Computed values

HSE gives the point defect Liᵢ in As1 Ge1 Se1 in No. 52 (remark: this charge state isn't settled) a closest lithium–selenium distance, charge state +1 of 2.53 Å and a closest lithium–selenium distance, charge state -1 of 2.53 Å.